First-principles data

formula & space group & method & result \\
\hline
Ga3In3Sc2 & Pmmm & DFT-r2SCAN & reflectance (450 nm) 65 %; reflectance (550 nm) 71 %; reflectance (633 nm) 71 %; reflectance (650 nm) 71 % \\
Ca2MgZn & Cmcm & DFT-r2SCAN & mean Bader charge (Ca) 1.23 e; mean Bader charge (Mg) 0.20 e; mean Bader charge (Zn) -2.67 e \\
MgRu2Zr3 & P4/mmm & DFT-r2SCAN & absorption of a small sphere in water (400 to 700 nm) 14 μm²/μm³; absorption of a small sphere in water (700 to 1350 nm) 3.2 μm²/μm³ \\
CuO4PtZn & Imma & r2SCAN+U & sizes of spin moments (with spin-orbit coupling, Cu) 0.69 μB \\
AlInO5Sr2 & Cmc2_1 & r2SCAN + SOC & valence spin splitting 0.00 meV; conduction spin splitting 0.00 meV \\
Co2Ni9Pd & P4/mmm & DFT-r2SCAN & log moment slope with log volume 0.54; hydrostatic bulk modulus 210 GPa \\
Li2O3Te & C2/c & r2SCAN+rVV10 & gap slope with pressure -130 meV/GPa; computed gap slope with log volume 2.85 eV; computed least direct gap slope with log volume 2.73 eV; hydrostatic bulk modulus 21.9 GPa \\
O6PbSr4 & R-3c & r2SCAN shifted to the HSE06 gap & onset of direct absorption at 1 per μm 3.79 eV; computed onset above band gap 0.34 eV; onset of direct absorption at 10 per μm 4.28 eV; direct absorption at 589 nm 0.00 per μm; efficiency of an ideal solar cell 0.5 μm thick by direct absorption 0.4 % \\